Computed values

r2SCAN+rVV10 gives polar orthorhombic (Pca21) ZrO2 (stress-free) a mean Born effective charge of Zr of 5.38 e and a mean Born effective charge of O of -2.69 e.